Simulation summary

r²SCAN predicts that Mg4GeSe3S2 (space group Cm) has a lowest q = 0 optical phonon frequency ν_opt (minus sign if imaginary) of -51.72 cm⁻¹, a mean electronic dielectric constant ε_∞ of 9.400 and a n_avg (long-wavelength limit, mean over directions) of 3.066.

GGA-PBEsol gives LaMnCo2 (space group R-3m) a V/N of 17 A^3/atom.

GGA-PBEsol gives monoclinic CdCu₂SiSSe₃ (space group Cm, no. 8) (under uniaxial strain of -0.8% in the [100] direction) a lowest q = 0 optical phonon frequency ν_opt (minus sign if imaginary) of 46.54 cm⁻¹.

GGA-PBEsol gives monoclinic TaGeSi (space group C2/m, no. 12) an electron-phonon resistivity at 300 K of 10 μΩ cm. Experimentally, TaGeSi (P6222) has a resistivity of 60 μΩ cm (298 K).

r²SCAN gives trigonal Al₂InP₂Sb (space group P3m1, no. 156) a cell parameter a of 4.099 angstrom, a c-axis lattice parameter of 10.24 angstrom, a ρ of 3.929 g/cc, a mean nearest-neighbor separation of 2.479 angstrom, a shortest center-to-vertex distance in the In coordination polyhedron of 2.544 angstrom and a maximum first-shell In–neighbour separation r_max of 2.699 angstrom.

PET-MAD-S 1.6 (machine-learned potential) predicts that LaCuZnAl2 (space group I-4m2) (remark: without LO-TO splitting) has a top zone-centre optical mode of 326 cm⁻¹.

r²SCAN gives Ga4NAs3 (space group Amm2) (on the lattice of Al4NAs3) a lowest q = 0 optical phonon frequency ν_opt (minus sign if imaginary) of 57.92 cm⁻¹.

PET-OMat-S (machine-learned potential) gives trigonal TiNbHfN₃ (space group P312, no. 149) a modulus of rigidity (Hill average) of 121.6 GPa, an E_Hill of 315.1 GPa, a C11 of 387.0 GPa, a C12 of 151.2 GPa, a C13 of 190.0 GPa and a C33 of 499.1 GPa.